Simulation summary

Formula; System; Method; Remark; Result
aqueous cleavage of the Si-O bond of Si(CH3)3-OSi(OH)3 (a cluster model of a silylated oxide or low-k film) by water (helped by H2PO4⁻); 3 extra explicit H2O, [etchant] = 1 M, direct route, no adduct; LC-ωPBE-D3(BJ)/SMD//B3LYP-D4; this method missed its lab check; "Gibbs free energy barrier at 25 °C (largest rise from the reactants or any preceding minimum) 106.3 kJ mol⁻¹; log₁₀(k_TST/s⁻¹) per bond (25 °C, [etchant] = 1 M) -5.8"
Al–N bond cleavage in Al(OH)2(H2O)-NHAl(OH)2(H2O) (a cluster model of AlN) by Cl⁻ in aqueous solution; extra explicit waters: 3, etchant: 1 M, path: new group binds to the metal first; r²SCAN-D4/SMD//B3LYP-D4; "this method missed its lab check; the metal has fewer neighbors than in many solids, so may react far more easily than its film; the metal may hold too few waters; ωB97M-V's barriers on metals are below measured ones; forms with a further bridge, which can be much lower, were left out"; "Gibbs free energy barrier at 25 °C (largest rise from the reactants or any preceding minimum) 55.4 kJ mol⁻¹; log₁₀(k_TST/s⁻¹) per bond (25 °C, [etchant] = 1 M) 3.1"
reaction Si(SiH3)2(OH)-SiH3 + F⁻ (Si-Si cleavage, aqueous, Si cluster model); explicit solvation by 3 further H2O, 1 mol dm⁻³ etchant, by an associative mechanism; ωB97M-V/SMD//B3LYP-D4; this method missed its lab check; "Gibbs free energy barrier at 25 °C (largest rise from the reactants or any preceding minimum) 67.9 kJ mol⁻¹; log₁₀(k_TST/s⁻¹) per bond (25 °C, [etchant] = 1 M) 0.9; log10 k_Eyring (second order, per bond, k in L mol⁻¹ s⁻¹, dilute limit, 25 °C) 0.9"
the aqueous cleavage of the Ga-O bond of Ga(OH)2(H2O)-OGa(OH)2(H2O) (a cluster model of Ga2O3) by HBr; 3 further explicit waters, etchant at 1 mol/L, its parts already together, a path on which the metal first binds the new group; r²SCAN-D4/SMD//B3LYP-D4; "this method missed its lab check; the metal has fewer neighbors than in many solids, so may react far more easily than its film; the metal may hold too few waters; ωB97M-V's barriers on metals are below measured ones; forms with a further bridge, which can be much lower, were left out"; "Gibbs free energy barrier at 25 °C (largest rise from the reactants or any preceding minimum) 35.2 kJ mol⁻¹; common logarithm of the transition-state theory (TST) rate per bond per second with 1 molar pre-associated etchant at 25 °C 6.6"
aqueous reaction Si(NHSiH3)2(OH)-NHSiH3 + H3PO4 + H3O⁺ (Si–N cleavage, silicon nitride cluster model); 3 further explicit waters, etchant at 1 mol/L, its parts already together, a second alternative to the lowest path found, associative path; LC-ωPBE-D3(BJ)/SMD//B3LYP-D4; "this method missed its lab check; ωB97M-V's Si-N barriers are far below those from measured etch rates"; Gibbs free energy barrier at 25 °C (largest rise from the reactants or any preceding minimum) 39.0 kJ mol⁻¹
the aqueous cleavage of the Si-O bond of SiF3-OPO(OH)2 (a cluster model of phosphosilicate glass) by F⁻; 3 further explicit waters, etchant at 1 mol/L, associative path; LC-ωPBE-D3(BJ)/SMD//B3LYP-D4; this method missed its lab check; "activation free energy at 25 °C (largest rise from the reactants or any earlier minimum, on or off the pathway) 36.8 kJ mol⁻¹; log₁₀(k_TST/s⁻¹) per bond (25 °C, [etchant] = 1 M) 6.3"
aqueous cleavage of the Si-N bond of Si(SiH3)(NH2)2-NHSiH3 (a cluster model of silicon-rich nitride) by acid hydrolysis with H3O⁺; 3 additional explicit water molecules, 1 M etchant, associative pathway, not the lowest path found; LC-ωPBE-D3(BJ)/SMD//B3LYP-D4; "this method missed its lab check; ωB97M-V's Si-N barriers are far below those from measured etch rates"; Gibbs free energy barrier at 25 °C (largest rise from the reactants or any preceding minimum) 69.7 kJ mol⁻¹
H3PO4 attack on SiH2(OSiH3)–OSiH3 (molecular model of hydridosilsesquioxane) in water with cleavage of the Si–O bond; explicit solvation by 3 further H2O, 1 mol dm⁻³ etchant, by an associative mechanism; PBE0-D3(BJ)/SMD//B3LYP-D4; this method missed its lab check; "Gibbs free energy barrier at 25 °C (largest rise from the reactants or any preceding minimum) 64.1 kJ mol⁻¹; log₁₀(k_TST/s⁻¹) per bond (25 °C, [etchant] = 1 M) 1.6"
HF2⁻-induced Si–Si bond breaking in water at a Si(OH)-Si vertex of the H-passivated Si10 cage mimicking Si(111); explicit solvation by 3 further H2O, 1 mol dm⁻³ etchant, by an associative mechanism; PBE0-D3(BJ)/SMD//B3LYP-D4; this method missed its lab check; "Gibbs free energy barrier at 25 °C (largest rise from the reactants or any preceding minimum) 76.7 kJ mol⁻¹; log₁₀(k_TST/s⁻¹) per bond (25 °C, [etchant] = 1 M) -0.7"
aqueous hydrolysis of the Si-N bond of Si(OH)3-NH2 (Si3N4 cluster model) assisted by F⁻; 3 additional explicit water molecules, 1 M etchant, associative pathway, not the lowest path found; PBE0-D3(BJ)/SMD//B3LYP-D4; "this method missed its lab check; ωB97M-V's Si-N barriers are far below those from measured etch rates"; Gibbs free energy barrier at 25 °C (largest rise from the reactants or any preceding minimum) 50.6 kJ mol⁻¹
HF-assisted hydrolysis of the Si–O bond in the SiO2 cluster model Si(OSiH3)2F-OSiH3 in aqueous solution; 3 additional explicit water molecules, 1 M etchant, associative pathway, not the lowest path found; PBE0-D3(BJ)/SMD//B3LYP-D4; this method missed its lab check; Gibbs free energy barrier at 25 °C (largest rise from the reactants or any preceding minimum) 68.2 kJ mol⁻¹
OH⁻-induced Si–Si bond breaking in water at a Si(OH)F-Si edge position of the H-passivated Si10 cage mimicking Si(100); explicit solvation by 3 further H2O, 1 mol dm⁻³ etchant, by an associative mechanism; ωB97M-V/SMD//B3LYP-D4; this method missed its lab check; "Gibbs free energy barrier at 25 °C (largest rise from the reactants or any preceding minimum) 59.2 kJ mol⁻¹; log₁₀(k_TST/s⁻¹) per bond (25 °C, [etchant] = 1 M) 2.4; log10 k_Eyring (second order, per bond, k in L mol⁻¹ s⁻¹, dilute limit, 25 °C) 7.9"
oxidation by aqueous H2O2 of the Si–Si bond in silicon modeled as a SiH2(OH)–SiH2F cluster; 3 extra explicit H2O, [etchant] = 1 M, multistep oxidation, not the lowest path found; ωB97M-V/SMD//B3LYP-D4; this method missed its lab check; Gibbs free energy barrier at 25 °C (largest rise from the reactants or any preceding minimum) 95.0 kJ mol⁻¹
aqueous cleavage of the Si-O bond of Si(CH2SiH3)(OH)2-OSiH3 (a cluster model of a low-k film or a silane's monolayer) by HF2⁻; explicit solvation by 3 further H2O, 1 mol dm⁻³ etchant, by an associative mechanism; PBE0-D3(BJ)/SMD//B3LYP-D4; "this method missed its lab check; a lower path may exist"; "Gibbs free energy barrier at 25 °C (largest rise from the reactants or any preceding minimum) 78.3 kJ mol⁻¹; log₁₀(k_TST/s⁻¹) per bond (25 °C, [etchant] = 1 M) -0.9"
the aqueous cleavage of the Si-O bond of Si(OH)2F-OSiH3 (a cluster model of SiO2) by water (helped by H3PO4); 3 further explicit waters, etchant at 1 mol/L, associative path; LC-ωPBE-D3(BJ)/SMD//B3LYP-D4; this method missed its lab check; "Gibbs free energy barrier at 25 °C (largest rise from the reactants or any preceding minimum) 52.8 kJ mol⁻¹; log₁₀(k_TST/s⁻¹) per bond (25 °C, [etchant] = 1 M) 3.6"
attack of H2SO4(aq) that breaks the Si–N bond of SiF3-N(SiH3)2 (a cluster representing silicon nitride); extra explicit H2O: 3, etchant: 1 mol/L, preassociated, mechanism: associative; ωB97M-V/C-PCM//B3LYP-D4; "this method missed its lab check; ωB97M-V's Si-N barriers are far below those from measured etch rates"; "Gibbs free energy barrier at 25 °C (largest rise from the reactants or any preceding minimum) 50.7 kJ mol⁻¹; common logarithm of the transition-state theory (TST) rate per bond per second with 1 molar pre-associated etchant at 25 °C 3.9"
Si–N bond scission in Si(CH2SiH3)(OH)2-NHSiH3, a molecular model of SiCN, via acidic hydrolysis with H3O⁺ in water; 3 additional explicit water molecules, 1 M etchant, associative pathway, not the lowest path found; ωB97M-V/C-PCM//B3LYP-D4; "this method missed its lab check; ωB97M-V's Si-N barriers are far below those from measured etch rates"; Gibbs free energy barrier at 25 °C (largest rise from the reactants or any preceding minimum) 45.3 kJ mol⁻¹
aqueous Si–N hydrolysis of the Si(NHSiH3)F2-NHSiH3 cluster model of SiN_x with water as the attacking species; microsolvated by 3 additional waters, in pure water, associative channel; PBE0-D3(BJ)/SMD//B3LYP-D4; "this method missed its lab check; ωB97M-V's Si-N barriers are far below those from measured etch rates"; "Gibbs free energy barrier at 25 °C (largest rise from the reactants or any preceding minimum) 37.9 kJ mol⁻¹; log10 of the reaction rate per bond in 1/s from the Eyring equation for pure water at 25 °C 6.2"
SiH2(SiH3)-SiH3 + HF + H3O⁺ (aqueous Si–Si cleavage, Si cluster model); reactants plus 3 explicit H2O, preformed etchant complex conc. 1 M, direct non-adduct route; PBE0-D3(BJ)/SMD//B3LYP-D4; this method missed its lab check; "Gibbs free energy barrier at 25 °C (largest rise from the reactants or any preceding minimum) 140.4 kJ mol⁻¹; common logarithm of the transition-state theory (TST) rate per bond per second with 1 molar pre-associated etchant at 25 °C -11.8"
the aqueous cleavage of the Si-N bond of Si(NH2)3-N(SiH3)2 (a cluster model of silicon nitride) by water (helped by NH3); 3 further explicit waters, etchant at 1 mol/L, associative path; ωB97M-V/C-PCM//B3LYP-D4; "this method missed its lab check; ωB97M-V's Si-N barriers are far below those from measured etch rates"; "Gibbs free energy barrier at 25 °C (largest rise from the reactants or any preceding minimum) 86.9 kJ mol⁻¹; log₁₀(k_TST/s⁻¹) per bond (25 °C, [etchant] = 1 M) -2.4"
acid-assisted Si–F hydrolysis of Si(OH)3-F in water (acid: H3O⁺); explicit solvation by 3 further H2O, 1 mol dm⁻³ etchant, by an associative mechanism; DLPNO-CCSD(T)/CBS//B3LYP-D4 plus ωB97M-V/SMD solvation; "this method missed its lab check; probably too high, as the hydronium must stay beside the bond"; "Gibbs free energy barrier at 25 °C (largest rise from the reactants or any preceding minimum) 109.3 kJ mol⁻¹; log₁₀(k_TST/s⁻¹) per bond (25 °C, [etchant] = 1 M) -6.4"
the aqueous cleavage of the In-O bond of In(OH)2(H2O)-OZn(OH)(H2O)2 (a cluster model of an oxide of In, Ga, Zn or Sn, such as IGZO or ITO) by H2O2 (keeping its O-O bond); 3 further explicit waters, etchant at 1 mol/L, a path on which the metal first binds the new group; ωB97M-V/SMD//B3LYP-D4; "this method missed its lab check; the metal has fewer neighbors than in many solids, so may react far more easily than its film; the metal may hold too few waters; ωB97M-V's barriers on metals are below measured ones; forms with a further bridge, which can be much lower, were left out"; "Gibbs free energy barrier at 25 °C (largest rise from the reactants or any preceding minimum) 43.0 kJ mol⁻¹; log₁₀(k_TST/s⁻¹) per bond (25 °C, [etchant] = 1 M) 5.3"
aqueous oxidation of the Si-Si bond of Si(OH)-Si across the dimer of a nine-atom cage cut from Si(100) and capped with H (a cluster model of silicon) by peracetic acid; multistep oxidation in 1 M etchant with 3 extra explicit solvent waters; PBE0-D3(BJ)/SMD//B3LYP-D4; this method missed its lab check; "Gibbs free energy barrier at 25 °C (largest rise from the reactants or any preceding minimum) 71.5 kJ mol⁻¹; log₁₀(k_TST/s⁻¹) per bond (25 °C, [etchant] = 1 M) 0.3"
Si–H bond oxidation in Si(OH)3-H by aqueous H2O2; 3 extra explicit H2O, [etchant] = 1 M, multistep oxidation, not the lowest path found; LC-ωPBE-D3(BJ)/SMD//B3LYP-D4; this method missed its lab check; Gibbs free energy barrier at 25 °C (largest rise from the reactants or any preceding minimum) 153.8 kJ mol⁻¹
Si-Si scission by HF(aq) (Si model cluster: SiH2(SiH3)-SiH3); 3 additional explicit water molecules, 1 M etchant, associative pathway, not the lowest path found; r²SCAN-D4/SMD//B3LYP-D4; this method missed its lab check; Gibbs free energy barrier at 25 °C (largest rise from the reactants or any preceding minimum) 104.9 kJ mol⁻¹
the aqueous cleavage of the Ga-O bond of Ga(OH)2(H2O)-OZn(OH)(H2O)2 (a cluster model of an oxide of In, Ga, Zn or Sn, such as IGZO or ITO) by HF with H3O⁺; 3 further explicit waters, etchant at 1 mol/L, its parts already together, a path on which the metal first binds the new group; PBE0-D3(BJ)/SMD//B3LYP-D4; "this method missed its lab check; the metal has fewer neighbors than in many solids, so may react far more easily than its film; the metal may hold too few waters; ωB97M-V's barriers on metals are below measured ones; forms with a further bridge, which can be much lower, were left out"; "Gibbs free energy barrier at 25 °C (largest rise from the reactants or any preceding minimum) 57.7 kJ mol⁻¹; common logarithm of the transition-state theory (TST) rate per bond per second with 1 molar pre-associated etchant at 25 °C 2.7"
the aqueous cleavage of the Ti-N bond of Ti(OH)3-NHTi(OH)3 (a cluster model of the oxidised surface of a nitride of Ti) by acetic acid; 3 further explicit waters, etchant at 1 mol/L, a path on which the metal first binds the new group; ωB97M-V/C-PCM//B3LYP-D4; "this method missed its lab check; a lower path may exist; the metal has fewer neighbors than in many solids, so may react far more easily than its film; the metal may hold too few waters; ωB97M-V's barriers on metals are below measured ones; forms with a further bridge, which can be much lower, were left out"; "Gibbs free energy barrier at 25 °C (largest rise from the reactants or any preceding minimum) 16.7 kJ mol⁻¹; log₁₀(k_TST/s⁻¹) per bond (25 °C, [etchant] = 1 M) 9.9"
HBr-mediated In–Sb bond scission in the InSb model cluster InCl2(H2O)-SbH2 in water; 3 additional explicit water molecules, 1 M pre-associated etchant, alternative to the lowest pathway found, incoming group binds to the metal first; ωB97M-V/SMD//B3LYP-D4; "this method missed its lab check; the metal has fewer neighbors than in many solids, so may react far more easily than its film; the metal may hold too few waters; ωB97M-V's barriers on metals are below measured ones"; Gibbs free energy barrier at 25 °C (largest rise from the reactants or any preceding minimum) 97.5 kJ mol⁻¹
aqueous cleavage of the Si-H bond of Si(OSiH3)(SiH3)(OH)-H (a cluster model of silicon with oxygen) by water; microsolvated by 3 additional waters, in pure water, associative channel; LC-ωPBE-D3(BJ)/SMD//B3LYP-D4; this method missed its lab check; "Gibbs free energy barrier at 25 °C (largest rise from the reactants or any preceding minimum) 94.0 kJ mol⁻¹; log10 of the reaction rate per bond in 1/s from the Eyring equation for pure water at 25 °C -3.7"
the aqueous cleavage of the Ge-H bond of GeH(GeH3)2-H (a cluster model of germanium) by HF2⁻ with NH4⁺; 3 further explicit waters, etchant at 1 mol/L, its parts already together, direct path with no adduct; PBE0-D3(BJ)/SMD//B3LYP-D4; "this method missed its lab check; ωB97M-V's barriers for Ge and SiGe are far above those from measured etch rates"; "Gibbs free energy barrier at 25 °C (largest rise from the reactants or any preceding minimum) 130.8 kJ mol⁻¹; common logarithm of the transition-state theory (TST) rate per bond per second with 1 molar pre-associated etchant at 25 °C -10.1"
Si-H bond oxidation by H2O2 in water (SiGe cluster model Si(GeH3)(OH)2-H); multistep oxidation in 1 M etchant with 3 extra explicit solvent waters; LC-ωPBE-D3(BJ)/SMD//B3LYP-D4; this method missed its lab check; "Gibbs free energy barrier at 25 °C (largest rise from the reactants or any preceding minimum) 142.4 kJ mol⁻¹; log₁₀(k_TST/s⁻¹) per bond (25 °C, [etchant] = 1 M) -12.2"
the aqueous cleavage of the B-O bond of [B(OH)2F-OSiH3]⁻ (a cluster model of borosilicate glass) by H3PO4; 3 further explicit waters, etchant at 1 mol/L, dissociative path; ωB97M-V/SMD//B3LYP-D4; this method missed its lab check; "Gibbs free energy barrier at 25 °C (largest rise from the reactants or any preceding minimum) 32.5 kJ mol⁻¹; log₁₀(k_TST/s⁻¹) per bond (25 °C, [etchant] = 1 M) 7.1; log10 k_Eyring (second order, per bond, k in L mol⁻¹ s⁻¹, dilute limit, 25 °C) 7.1"